Compound, Symmetry, Case, Theory, Remark, Formation energy [eV per atom]
TiNbRu2, P4/mmm, -, GGA-PBE, -, -0.48
Na6BiP, P-3m1, 2 + 2 superlattice, PET-OMat-S (machine-learned potential), -, -0.34
RbSnBr3, Pm-3m, -, GGA-PBE, -, -1.28
Ir2Cu3Ni3, P2/m, 3 + 3 superlattice, GGA-PBE, -, 0.07
RuPtIr2Co2, Pm, 2 + 2 superlattice, SevenNet-l3i5 (machine-learned potential), -, 0.03
Mn3Fe3SnGe, P3m1, 2 + 2 superlattice, GGA-PBEsol, doubtful, 0.00
Cu2Sb-type manganese aluminum germanide, -, -, rSCAN, doubtful: it includes the strain energy of another functional's geometry, -0.21
Co2Pd2Si3Ge, Pm, -, GGA-PBE, -, -0.43
InGaS2, -, nanosheet, PBE+D3(BJ), -, -0.57
CdHgZn2Se2Te2, Pm, 1 + 1 superlattice, RPBE, doubtful: it includes the strain energy of another functional's geometry, -0.39
PdPtTe2, P21/m, -, LDA, doubtful: it includes the strain energy of another functional's geometry, -0.34
CsSnBrCl2 perovskite, P4/mmm, -, PET-OMAD-S (machine-learned potential), -, -1.43
ZnCdSeTe, P3m1, 3 + 3 superlattice, GGA-PBEsol, -, -0.47
MoW3, R-3m, -, GGA-PBE, -, -0.01
SnPbSi2Ge4, P3m1, 1 + 1 superlattice, SCAN, doubtful: it includes the strain energy of another functional's geometry, 0.18
TaHfVC2, R3m, -, MACE-MPA-0 (machine-learned potential), -, -0.52